- RuSn2 (I4/mcm), Bi substituting for Ru, 1 in 8: SOGGA11 density of states within about 0.4 eV of the Fermi energy 0.514 states/eV per atom
- Ti2CGe (R-3m), W replacing Ti, 1 in 14: DFT (PBEsol) density of states within about 0.4 eV of the Fermi energy 0.539 states/eV per atom
- Ni4Au2Sn7, (001) film, about 8 Å thick (on the ordered crystal's own axes), with Si for the outermost Sn: DFT (PBEsol) mean distance to the closest neighbouring atom 2.437 Å, thickness between the outermost atoms 6.206 Å, distance from a substituted site to the nearest host atom in the film 2.234 Å
- GaZnMg6 (Amm2), In replacing Ga, 1 in 8: BEEF-vdW (remark: doubtful: it includes the strain energy of another functional's geometry) substitutional energy 0.09 eV
- PtHfS3Se (Pm), 2D sheet, 1 layer: GLLB-SC calculated bandgap energy 1.47 eV
- Pd9AgSn2 (P4/mmm), Cu substituting for Pd (site 2 of 4), 1 in 18: optB88-vdW (remark: doubtful: it includes the strain energy of another functional's geometry) substitutional energy 0.23 eV
- MgCa3N (Pm-3m), Fe replacing Mg, 1 in 8: hybrid DFT (HSE06) cell spin magnetic moment 3.999 μB, maximum site-projected spin moment 3.719 μB
- Fe5Hf (F-43m): hybrid DFT (HSE06) calculated bandgap energy 0.00 eV
- ordered La2S0.5Se2.5 (100) (Immm), 8.6 Å film: hybrid DFT (HSE06) (remark: doubtful: it includes the strain energy of another functional's geometry) surface formation energy 0.69 J/m²
- TaMo (Pmmm), (110) surface, 11.7 Å film: hybrid DFT (HSE06) (remark: doubtful: it includes the strain energy of another functional's geometry) surface formation energy 3.24 J/m²
- ordered CoNiGe0.5Si1.5 (110) (Fmm2), 6.6 Å film: DFT (r2SCAN) (remark: doubtful) work function φ 4.85 eV
- CoSi4 (P3121), neutral Co vacancy defect, 30-atom cell: optPBE-vdW (remark: doubtful: the average over energy may be far from the value at the Fermi level itself, and can even change the other way) density of states within about 0.4 eV of the Fermi energy 0.302 states/eV per atom
- Ta5Mo2 (I4/mmm): TM calculated bandgap energy 0.00 eV
- Zr2Te (C2/m), (100) surface, 15.2 Å film: DFT (PBEsol) work function φ 4.05 eV
- MnIr2Al4, (0001) film, about 13 Å thick (on the ordered crystal's own axes), with In for the outermost Al: HSE03 calculated bandgap energy 0.00 eV
- ScRuPb2O6 (P21/c), neutral Sc vacancy, 40-atom cell: DFT (PBEsol) (remark: not the ground state) mean outward relaxation of the nearest neighbours around the defect 0.124 Å, largest atomic shift in the host crystal 0.572 Å
- GaPd2CaGe (100) (P4/nmm), 6.2 Å film: vdW-DF-cx calculated bandgap energy 0.00 eV
- ordered Mg0.5Hg0.5Te (P3m1): DFT (PBEsol) volume 33.9 Å³/atom
- Eu2GeSe4 (P21), La replacing Eu (site 1 of 2), 1 in 8: hybrid DFT (HSE06) (remark: doubtful: the run may have ended in a false, metastable or unconverged electronic or spin state) cell spin magnetic moment 48 μB
- GaAuNiPt (P4mm): HSE12s calculated bandgap energy 0.00 eV
- Mg2SbPO6 (Cmcm): DFT (PBEsol) m_h* (harmonic average over directions) 2.371 mₑ
- Ba2CuO3 (Immm), (100) surface, 3.8 Å film: DFT (PBEsol) (remark: doubtful) work function φ 1.26 eV
- CuPd2Ca2 (Immm): PET-OMAD-S (machine-learned potential) ΔE_f -0.54 eV per atom
- rock-salt NbC (Fm-3m), Ru replacing Nb, 1 in 16: hybrid DFT (HSE06) substitutional energy 3.58 eV